Simulation summary

| Formula | Symmetry | Case | Method | Computed min. direct gap [eV] |
|---|---|---|---|---|
| NaNbN2 | R-3m | +3% biaxial strain in the (0001) plane | r²SCAN | 1.467 |